Computed values

* C6 N6 Pt1 Zn1 [Fm-3m]: HSE06 calculated least direct gap 7.14 eV, calculated band gap with spin-orbit coupling 7.02 eV, calculated least direct gap with spin-orbit coupling 7.02 eV
* La2Mn3Cu9P7 [P-6]: r²SCAN plasma frequency 1.04 eV, rms Fermi velocity 2.95 ×10⁵ m/s, resistivity times mean free path 140 ×10⁻¹⁶ Ω m², lowest plasma frequency 0.81 eV, highest plasma frequency 1.39 eV, resistivity times mean free path along best axis 80.8 ×10⁻¹⁶ Ω m²